r2SCAN meta-GGA predicts that the (11-20) surface of PdCu2Be3 in P-3m1 has a γ_surf of 1.82 J m-2.
r2SCAN meta-GGA predicts that a (10-17)-oriented DyCsTe2 surface in R-3m has a γ_surf of 0.30 J m-2.